First-principles data

PET-OMat-S (machine-learned potential) predicts that chalcopyrite copper indium diselenide (I-42d) ((100) in-plane biaxial strain of +0.8%) has an E_strained − E_unstrained of 0.521 meV atom⁻¹ and a mean in-plane stress σ∥ (positive = tensile) of 0.423 GPa.
SevenNet-0 (machine-learned potential) predicts that IrIn6Si2O8 (Fm-3m) ((001) in-plane biaxial strain of -2.4%) has an E_strained − E_unstrained of 5.000 meV atom⁻¹ and a mean in-plane stress σ∥ (positive = tensile) of -1.851 GPa.
GFN1-xTB (tight binding) predicts that MoSSe (P-6m2) (-0.75% biaxial strain in the (0001) plane) (remark: doubtful: it relaxed to a cell whose proportions differ from the given one's by over 8%) has an E_strained − E_unstrained of 1.140 meV atom⁻¹ and a mean in-plane stress σ∥ (positive = tensile) of -1.302 GPa.
PET-OMAD-S (machine-learned potential) gives ZrTiO4 (I-4m2) (-0.8% biaxial strain in the (001) plane) an E_strained − E_unstrained of 1.427 meV atom⁻¹ and a mean in-plane stress σ∥ (positive = tensile) of -2.223 GPa.